Compound & Space group & Case & Functional & Remark & Result \\
\hline
LuSi & Cmcm & Lu-rich by 0.2 at.% & RPBE + transition-state theory with r2SCAN vibrations & the same calculation in r2SCAN missed its lab check on diffusion in compounds; a lower path may exist & E_a(Si, ∥ c, 300 °C) for net transport, non-tracer 1.01 eV; log10 of the mass-transport (non-tracer) diffusion coefficient of Si along the c axis in cm²/s at 100 °C -16.5; log10 of the mass-transport (non-tracer) diffusion coefficient of Si along the c axis in cm²/s at 300 °C -11.7; log10 of the mass-transport (non-tracer) diffusion coefficient of Si along the c axis in cm²/s at 400 °C -10.4 \\
CHOH* → HCO* + H* on the Al-terminated θ-CuAl2(001) surface & - & - & rev-vdW-DF2 & this method missed its lab check & activation energy from the adsorbed reactant 0.75 eV \\
W & Pm-3n & fluorine diffusing interstitially, exposed to HF and H2 at 1 bar each, extrapolated from infinite dilution, ignoring compound formation & r2SCAN+rVV10 + harmonic transition-state theory on rescaled r2SCAN geometries and vibrations & not checked against measurements & common logarithm of the permeability coefficient in atoms per metre per second at 100 °C -54.7; common logarithm of the permeability coefficient in atoms per metre per second at 400 °C -22.6; common logarithm of the permeability coefficient in atoms per metre per second at 800 °C -7.7 \\
outward diffusion of H at the Co/Si-terminated CoSi(100) surface & - & the most weakly bound atom of an adsorbed layer of 10.3 H atoms/nm² (8 per cell), with the others left on the surface, from its most stable site up to 2.15 Å deep to that on the surface & rev-vdW-DF2 & not checked against measurements; metastable, as a structure with two adatoms bonded lies lower & overall activation energy (no ZPE) 0.02 eV \\
Mo2C & Pbcn & nickel diffusing interstitially, lattice constants a < c < b & PBEsol on r2SCAN geometries & not checked against measurements & migration barrier within the (010) plane 1.60 eV; barrier to long-range 3D migration 1.70 eV; solution energy at the highest saddle point, relative to bulk Ni 4.71 eV \\
α-Ga2O3 & R-3c & Na(i) defect, using elemental reference phases for the atomic chemical potentials & HSE06 & a lower state may be missing; not checked against measurements & defect formation energy E^f for a mid-gap Fermi level 0.70 eV; preferred defect charge q with the electron chemical potential at mid-gap 1 e; E_form at the VBM (q = +1) -1.62 eV \\
OsSi & Pm-3m & N(i) defect & RPBE & not checked against measurements & formation energy relative to the most stable N site in the extreme Os-rich limit, where a native defect has zero formation energy 1.98 eV; formation energy relative to the most stable N site in the extreme Si-rich limit, where a native defect has zero formation energy 2.05 eV; formation energy above that of the most favorable N site, for chemical potentials at the middle of their allowed range 1.11 eV \\
phosphorus-doped Si3Ge (space group P-4m2) at a dopant concentration of 1.5×10²¹ cm⁻³ (12.5% of the germanium sites) & - & ordered alloy phase, periodic dopants in the neutral charge state, undoped r2SCAN lattice vectors, spin-orbit effects omitted & HSE06 on r2SCAN geometries & not checked against measurements & ε_F − ε_c for rigid undoped-host bands at matched electron concentration 0.540 eV; g(E_F) of the undoped host in the rigid-band model at equal electron concentration 6.8e+21 per eV per cm³ \\
interstitial oxygen in amorphous indium gallium zinc oxide (In:Ga:Zn = 1:4:1) & - & averaged across sites & HSE06 (relaxed in HSE06) & a learned potential made the glass; not checked against measurements, and a related check on crystals missed & trap depth E_c − E_t (0/−) 0.91 eV; trap depth E_c − E_t (−/2−) 1.70 eV; trap level E_t − E_v (0/2−) 1.71 eV; trap level E_t − E_v (0/−) 2.10 eV; trap level E_t − E_v (−/2−) 1.31 eV \\
gas-phase electron-impact dissociative ionization e + MoSF3 → MoF3⁺ + S + 2e & - & - & ωB97M-V//ωB97X-D3(BJ) & not checked against measurements & 0 K thermochemical threshold energy 13.16 eV \\
gaseous Si(NHtBu)2 & - & name: bis(tert-butylamido)silicon & PBE0-D3(BJ)//ωB97X-D3(BJ) & not checked against measurements & ionization energy without geometry relaxation 7.84 eV; adiabatic ionisation potential (AIP) 7.19 eV \\
a-InGaZnO4 cooled at a rate of 3 × 10¹² K/s & - & O atom (bonded to 2 In and 1 Zn; 3.19 Å from the defect) at interstitial H (charge -1; as H on metal; nearest metals Zn at 1.6 Å, In at 1.8 Å, In at 3.4 Å, In at 3.4 Å and Zn at 3.4 Å) & r²SCAN & not checked against measurements; a learned potential made the glass; usually not the lowest form at this charge; includes a lasting rearrangement of the glass; without the cell's charged background, about 0.2 eV higher per unit of positive charge; with the core hole its sign may differ & O 1s binding energy shift without final-state effects, relative to the O average in the defect-free film -0.58 eV; O 1s binding energy shift in the initial-state approximation, relative to the same atom without the defect 0.22 eV \\